amorphous In2O3, In atom (bonded to 5 O; to 6 O without the defect; 2.24 Å from the defect) at an O vacancy (charge +2; the missing O was bonded to 4 In; nearest metals In at 2.2 Å, In at 2.6 Å, In at 2.7 Å, In at 2.8 Å and In at 3.6 Å) by HSE06 on r2SCAN geometries (remark: such values missed their lab check, which had only other elements; a learned potential made the glass; includes a lasting rearrangement of the glass) => quadrupole coupling C_Q of ¹¹⁵In 174 MHz
α-cristobalite SiO2(101) with 4.9 single silanols per nm², band of the O-H stretch of hydrogen-bonded OH bonded to Si (mixed with the O-H stretch of hydrogen-bonded OH bonded to Ge; the lower in wavenumber of 2 such; one mode per cell) at the reacting site before the step Ge-O-H* + HfCl4 → Ge-O-HfCl3* + HCl (earlier: GeCl4 binds at O-H and loses Cl as HCl, then H2O replaces the grafted group's Cl with OH, releasing HCl (three times)), 1.6 nm² cell by DFT (PBEsol) => mean length of the stretching bonds 1.006 Å
a free-standing (101) film of 8 cation layers cut from polar orthorhombic (Pca21) ZrO2, polar axis c, at +1.5% biaxial strain, with 1 × (OH⁻ added on the positive face and H⁺ added on the negative face) per 38 Å² cell by r2SCAN+rVV10 (remark: not checked against measurements; the bare film is only metastable; sensitive to the arrangement of H) => change in ionisation energy from the bare film (from the bulk band edge, mean of both faces) 0.08 eV
clean TiO2(110) (rutile), band of the Mo-O stretch of O bonded to Mo and Ti (mixed with the symmetric Mo-O stretch of O bonded to Mo and two Ti; one mode per cell) at the reacting site after the step MoO2Cl2 → MoO2Cl* + Cl*, 1.1 nm² cell by r2SCAN+rVV10 (remark: the product may have lower forms) => mean length of the stretching bonds 1.816 Å, Cartesian force constant between the bond's two atoms (along the bond) 21.4 eV/Å², share of the named motion in the band 66 %
hydroxyl-covered α-Al2O3(1-102) bearing 4.1 bridging and 4.1 terminal OH per nm², Cl atom (in Cl3Si; bonded to Si; one of 3 alike) of reacted SiCl4 (split into Cl3Si (on O) and Cl (on Al)), coverage 0.82 per nm² by r2SCAN ΔSCF on r2SCAN+rVV10 geometries (remark: its lab check passed, but had no case like this; other products may be lower) => core-level Cl 2p3/2 binding energy (from the vacuum level of the adsorbate-free surface, calibrated to one measured line) 206.04 eV
reaction Si3H8* → SiH3SiH2* + SiH3* on Si-terminated tetragonal MoSi2(112) precovered with 4.0 N(CH3)2 per nm², 1.24 nm² cell by optB88-vdW//rev-vdW-DF2 (remark: the same calculation in rev-vdW-DF2 missed its lab check on clean surfaces' barriers; only an estimate, as no saddle converged) => activation barrier from the adsorbed reactant 1.71 eV, energy of the transition state relative to the gas-phase reactant 1.10 eV, energy of the transition state less that on the clean surface, both relative to the gas 1.11 eV
amorphous Ga-Zn oxide (Ga:Zn = 5:1), O atom (bonded to 3 Ga; 2.39 Å from the defect) at an O vacancy holding two H (charge 0; as two H on metals; the missing O was bonded to 2 Ga and 1 Zn; nearest metals Ga at 1.7 Å, Ga at 1.9 Å, Zn at 2.0 Å, Ga at 3.0 Å and Ga at 3.2 Å) by r2SCAN meta-GGA (remark: not checked against measurements; a learned potential made the glass; with the core hole its sign may differ) => initial-state O 1s binding-energy shift (relative to its element's mean in the defect-free film) 0.19 eV, initial-state O 1s binding-energy shift (relative to the same atom without the defect) -0.47 eV
oxygen vacancy (V_O) in amorphous indium tungsten zinc oxide with In:W:Zn = 3:1:2, mean over sites by HISS (remark: a learned potential made the glass; leaves out levels buried in the valence band, so may be too shallow; some of its traps are shallow in r2SCAN, and may ionise in a larger cell) => filled Kohn-Sham defect level relative to the conduction band minimum (charge 0) -2.18 eV
gaseous CrO2(NMe2)2, name: bis(dimethylamido)dioxochromium by ωB97X-D3(BJ) => Hirshfeld charge on the Cr atom 0.71 e, Hirshfeld charge on each O atom -0.33 e, Hirshfeld charge on each dimethylamido ligand -0.02 e
a single Co adatom on Ta(110) with Cu in a quarter of its top layer by DFT (PBEsol) (remark: the same calculation in r2SCAN+rVV10 missed its lab check on metal adatoms; the adatom is metastable, as it's lower once it enters or rearranges the surface; functionals disagree on its spin; the added element's arrangement is assumed) => adsorption energy from the free atom (negative if bound) -5.297 eV
6-atom Mg nucleus on a Pt(111) substrate, lowest heaped or upright form by r2SCAN+rVV10 (remark: the program warned about an electronic state) => shortest Mg-Mg distance within the cluster 2.99 Å, shortest distance to a surface Pt atom 2.53 Å, net Bader charge on the cluster 5.73 e, net Hirshfeld spin moment on the cluster 0.0 μB, adhesion energy against the free cluster frozen in this shape (positive if bound) 15.11 eV
reaction SiN(C(CH3)(NCH3))(CH3)* → Me-amd* + Si* on Co/Si-terminated CoSi2(110), Me-amd: N,N'-dimethylacetamidinate by RPBE//rev-vdW-DF2 (remark: not checked against measurements) => reaction energy (each species adsorbed separately) 0.39 eV
near-interface N vacancy with incorporated O in the Si3N4/Si(001) stack, 0.3 Å into the amorphous Si3N4 from interface 1 by HSE06 hybrid DFT (remark: one site in one model; the defect moves or rebonds away from this site; includes a wider rearrangement of the stack; not checked against measurements) => binding energy (positive if bound) relative to a free O atom (charge -1 before and after) 7.06 eV
amorphous In-Ga-Zn oxide (In:Ga:Zn = 1:3:6), O atom (bonded to 2 Ga and 1 Zn; 3.96 Å from the defect) (the higher in shift of 2 such) at interstitial H (charge -1; as a hydroxyl; nearest metals Ga at 2.5 Å, Zn at 2.5 Å, In at 3.0 Å, In at 3.0 Å and Ga at 3.0 Å) by r2SCAN meta-GGA (remark: not checked against measurements; a learned potential made the glass; it may ionize in a larger cell; metals trap two of the electrons, and in HSE06 such forms are almost never as stable as charge +1; without the cell's charged background, about 0.2 eV higher per unit of positive charge; with the core hole its sign may differ) => initial-state O 1s binding-energy shift (relative to its element's mean in the defect-free film) 0.02 eV, initial-state O 1s binding-energy shift (relative to the same atom without the defect) -0.19 eV
amorphous In-Zn oxide (In:Zn = 1:1), Zn atom (neighbours O at 1.87, 1.93 and 2.15 Å; H at 1.54 Å; nearest metal Zn at 2.83 Å; 1.54 Å from the defect) at an O vacancy with one H 3.6 Å away (charge -1; as H on metal; the missing O was bonded to 1 In and 3 Zn; the metals nearest to the vacant site are In at 2.0 Å, Zn at 2.1 Å, In at 2.4 Å, In at 2.6 Å and Zn at 3.1 Å) by HSE06 ΔSCF on r2SCAN geometries (remark: not checked against measurements; a learned potential made the glass; it may ionize in a larger cell; metals trap two of the electrons, and in HSE06 such forms are almost never as stable as charge +1; without the cell's charged background, about 0.2 eV higher per unit of positive charge) => core-level Zn 2p binding-energy shift (relative to its element's mean in the defect-free film) 0.12 eV
pseudomorphic Si0.5Ge0.5 on Si(001), Si atom (bonded to 2 Si at 2.37 to 2.50 Å and 1 Ge at 2.41 Å; 1.9 Å from the defect's centre; 3.5 Å into the Si0.5Ge0.5 from the interface) at a Si vacancy (charge -1; spin moment 1 μB; 4.9 Å into the Si0.5Ge0.5 from the interface) in a stack by PBEsol ΔSCF on HSE06 geometries (remark: atoms' shifts narrowly missed their lab check; one small model of the interface; includes a move of the unpaired electrons, which photoemission may not show; the frozen core made Si's shifts 12% too large in test molecules) => final-state (screening) part of the Si 2p shift (relative to the mean line inside the Si0.5Ge0.5 without the defect) -0.38 eV
orthorhombic yttrium fluoride (space group #62), calcium-on-yttrium substitution (CaY) by HSE06 hybrid DFT (remark: a lower state may be missing; a further charge may be stable; not checked against measurements) => highest stable charge 1 e, lowest stable charge -1 e
h-BN (space group P63/mmc), Mg on B's site next to Mg on B's site, at the measured lattice, charge -2 by r2SCAN meta-GGA (remark: such values missed their lab check) => initial-state N 1s binding-energy shift from the perfect crystal (one atom 3.1 Å from the defect's centre, the lower in value of 2 sorts there) -3.47 eV, initial-state N 1s binding-energy shift from the perfect crystal (one atom 3.1 Å from the defect's centre, the higher in value of 2 sorts there) -1.71 eV, initial-state N 1s binding-energy shift from the perfect crystal (one atom 3.6 Å from the defect's centre) -2.00 eV
interstitially incorporated Nb in amorphous Cu50Ta50, relaxed from the largest voids, mean over sites by r2SCAN meta-GGA (remark: this method missed its lab check; a learned potential made the glass; some hops end in hardly any well; single hops understate the barrier to diffusion) => barrier of the easiest single hop 1.44 eV
amorphous In-Ga-Zn-O (In:Ga:Zn = 3:2:1), 12 Zn atoms, defect-free, quenched sample 7 by r2SCAN with semicore states (remark: such values missed their lab check; a learned potential made the glass) => mean size of the quadrupole coupling C_Q of ⁶⁷Zn (over all) 21.9 MHz, mean size of the quadrupole coupling C_Q of ⁶⁷Zn (over the 10 bonded to 4 O) 22.3 MHz
one H atom on free-standing graphene with a four-atom hole (one C and its three neighbours) by r2SCAN+rVV10 (remark: barely checked against measurements) => binding energy (at its deepest site, against the free atom, positive if bound) 2.73 eV, energy relative to ½ H2 (at its deepest site) -0.40 eV, energy relative to an adatom on the pristine sheet (at its deepest site) -1.88 eV
amorphous oxide of In and Ga in the atomic ratio 3:1, O atom (bonded to 1 In and 2 Ga; 2.49 Å from the defect) at an O vacancy (charge +2; the missing O was bonded to 2 In and 2 Ga; nearest metals Ga at 2.3 Å, In at 2.3 Å, Ga at 2.4 Å, In at 2.6 Å and Ga at 3.4 Å) by r2SCAN meta-GGA (remark: such values missed their lab check; a learned potential made the glass; includes a lasting rearrangement of the glass; the sign means little, as η is near 1) => quadrupole coupling C_Q of ¹⁷O -4.07 MHz, field-gradient asymmetry η 0.92
BPSG (Si28B6P4O75 model, Si:B:P = 14:3:2), reaction B-O + HBr → B-Br + H-O of one molecule with one B-O bond, at one 1.37 Å bond picked for a low transition state, with the attacked B bonded to 3 O, and the leaving O to 1 B and 1 Si at an angle of 118° to the bond by transition-state theory on r2SCAN+rVV10 (remark: not checked against measurements; the glass is a bond-switching model; the attacked bond doesn't fully break; no tunnelling or back reaction) => log10 of the prefactor in s⁻¹ (including the zero-point term, 25 °C) 11.6, log10 of the rate constant in s⁻¹ (once the molecule is beside the bond, 400 °C) 3.7, log10 of the rate per bond in s⁻¹ (in equilibrium with the gas at 1 bar, 400 °C) 0.0, log10 of the prefactor in s⁻¹ (including the zero-point term, 400 °C) 11.6, log10 of the rate constant in s⁻¹ (once the molecule is beside the bond, 900 °C) 7.1, log10 of the rate per bond in s⁻¹ (in equilibrium with the gas at 1 bar, 900 °C) 2.3
4H-silicon carbide (space group #186), hydrogen–oxygen defect pair (H_i–O_C), on the hexagonal site of C, net spin 0 μB at charge +3 and 1 μB at charge +2 by HISS (remark: one charge is never the lowest (negative U); the pair isn't bound at some charges; other motions may carry the capture; the carrier moves to other atoms on the way, and a lower barrier may exist; one vibration describes it poorly; such barriers missed their lab check, and real ones can be far lower) => Marcus capture barrier (electron capture at charge +3) 0.25 eV